Computed values

Q: What does rev-vdW-DF2 give for Zr2TiVS8 (P-3m1)?
A: The largest spin moment on one atom is 1.102 μB.

Task: estimate the HSE result for a neutral vacant gold site (VAu) in Au2Nb5 (I4/mmm) (35-site supercell, μ_Nb at the Nb-rich limit) (remark: doubtful: it includes the strain energy of another functional's geometry).
Answer: formation energy 1.4 eV

Q: What does r²SCAN give for a niobium-on-titanium substitution (NbTi) (site 3 of 7) in Al4Cu3Ti7 (P4mm) (14.3% Nb doping)?
A: The lattice constant a is 2.799 Å, the lattice constant c is 27.26 Å, the mean distance from the doped site to its 12 nearest neighbours is 2.775 Å and the change in volume per atom is 0.625 %.

Task: estimate the r²SCAN result for the (100) facet of InPd2Sb (P21/c) (t_film = 7.9 Å).
Answer: work function 4.3 eV

Task: estimate the GGA-PBEsol result for BeCd2Mg3Se6 (P1).
Answer: formation energy -0.9 eV/atom

Q: What does HISS give for a neutral Hg vacancy (site 1 of 2) in MgHgSe2 (P1) (32-atom cell)?
A: The calculated widest gap near the Fermi level is 1.968 eV and the calculated gap between filled and empty levels is 1.968 eV.

Q: What does HSE give for the (110) facet of O6PbRa2Te (Fm-3m) (t_film = 9.2 Å)?
A: The mean distance to the nearest neighbour is 2.142 Å, the distance between the film's outermost nuclei is 8.460 Å and the shortest distance between two atoms is 1.878 Å.

Task: estimate the GGA-PBEsol result for Hf substituting for La (8-fold site) in La5CuBi3 (P63/mcm) (1 in 20).
Answer: lattice constant a 9.656 Å, lattice constant c 6.572 Å, mean distance from the doped site to its 8 nearest neighbours 3.292 Å and change in volume per atom -1.499 %

Task: estimate the GGA-PBEsol result for the (010) surface of Mg2RhNiSb2 (Ibam) (6.2 Å film).
Answer: surface energy 0.7 J/m2

Q: What does SevenNet-0 (machine-learned potential) give for GeHfO6Zn2 (R3)?
A: The shear modulus (Hill average) is 32.52 GPa, the Young's modulus (Hill average) is 90.81 GPa, the highest zone-centre vibration of the computed cell is 647.0 cm⁻¹, the energy of mixing from ZnGeO3 and ZnHfO3 in the R-3 structure is 27.30 meV/atom, the Poisson's ratio (Hill average) is 0.396 and the longitudinal speed of sound in a polycrystal is 5.149 km/s.

Q: What does DD-RSH-CAM give for KBiSSe (R3m)?
A: The calculated widest gap near the Fermi level is 2.045 eV and the calculated gap between filled and empty levels is 2.045 eV.

Task: estimate the mBEEF result for a phosphorus-on-antimony substitution (PSb) (4-fold site) in IrLaPdSb2 (Cmme) (on 1 of 12 sublattice sites) (remark: doubtful: it includes the strain energy of another functional's geometry).
Answer: substitution energy -0.2 eV